{"compound": "orthorhombic KAuSe", "space_group": "Cmcm, no. 63", "system": "(010) surface plane, 16.3 Å thick film", "method": "HSEsol", "ionization energy [eV]": 5.01}
{"compound": "Cu2FeAlO4", "space_group": "P-3m1", "system": "(11-20) surface, 7.0 Å film", "method": "DFT-HSE06", "ionization energy [eV]": 5.28}
{"compound": "hexagonal BiSF", "space_group": "P6_3mc, no. 186", "system": "(11-20) surface plane, 6.0 Å thick film", "method": "DFT-r2SCAN", "ionization energy [eV]": 5.84}
{"compound": "trigonal Sc2Se3", "space_group": "P-3m1, no. 164", "system": "two-dimensional (2D) nanosheet, 1 layer thick", "method": "DFT (LDA)", "ionization energy [eV]": 6.45}